Calculated properties

rhombohedral BaAl2Sb2O7 (R32, no. 155); r2SCANh; net magnetic moment μ 0.00 Bohr magnetons per atom
orthorhombic Mg2Cu2ZnSi (Cmcm, no. 63), compare: mixture; PBEsol against the same mixture; PBEsol energy relative to the mixture of competing phases 4 meV atom⁻¹
tetragonal Gd4GeO4 (I4/m, no. 87); r²SCAN; density 7.69 g/cc; energy relative to competing phases 21 meV atom⁻¹; energy of cohesion 6.46 eV per atom
orthorhombic UFeSi2 (Immm, no. 71); r²SCAN; V/N 16.3 Å³/atom